formula & symmetry & case & theory & remark & result \\
\hline
B2 IrAl & - & (110) surface, 8.4 Å slab & PBE & - & density of states within about 0.2 eV of the Fermi energy 0.403 states/eV per atom \\
MoOS & No. 129 & two-dimensional (2D) nanosheet, layer number N = 1 & PBE+D3(BJ) & - & ΔH$_{f}$ -0.84 eV/atom \\
Al$_{4}$GeO$_{8}$ & No. 12 & Co-on-Al substitution (6-fold site), site fraction 1/8 & PBE & doubtful: it includes the strain energy of another functional's geometry & substitutional energy 5.41 eV \\
ordered InGa$_{0.5}$Al$_{0.5}$O$_{3}$ & No. 8 & Cd-on-In substitution (4-fold site), site fraction 1/6 & PBEsol & - & cell length a 12.17 angstrom; unit-cell parameter b 3.129 angstrom; lattice constant c 6.405 angstrom; average bond length at the dopant site (4 nearest neighbors) 2.105 angstrom; relative change in mean atomic volume 0.324 % \\
ordered AlP$_{0.5}$As$_{0.5}$ & No. 156 & neutral As vacancy, 36 atoms per supercell & PBEsol & doubtful & total spin moment per cell 0.250 μB; largest on-site spin moment 0.015 μB \\
Ti$_{4}$Pt$_{4}$Sn$_{3}$Pb & No. 215 & - & MACE-MPA-0 (machine-learned potential) & - & average volume per atom 20.4 Å³/atom \\
CoCuAl$_{2}$ & No. 123 & neutral Al-on-Cu antisite defect, relative to the pure elements, supercell of 32 atoms & r²SCAN & doubtful: it includes the strain energy of another functional's geometry & E$_{f}$ 0.71 eV \\
WSiC2 & P3m1 & (11-20) surface, 6.2 Å film & PBEsol & - & γ$_{surf}$ 2.22 J m⁻² \\
Mo$_{3}$TlTe$_{3}$ & No. 176 & (0001) surface, 11.4 Å slab & PBEsol & - & electron work function 4.59 eV \\
rutile titanium dioxide & No. 136 & Cl-on-O substitution, site fraction 1/16 & PBE & doubtful & total spin moment per cell 0.398 μB; largest on-site spin moment 0.111 μB \\
Ni3RuSi8 & Pm-3m & neutral Si vacancy, 24-atom cell & PBE & - & density of states within about 0.4 eV of the Fermi energy 0.348 states/eV per atom \\
In$_{2}$Al$_{4}$NP$_{5}$ & No. 1 & neutral P-on-Al antisite defect (site 3 of 4), relative to the pure elements, supercell of 24 atoms & r²SCAN & - & E$_{f}$ 2.94 eV \\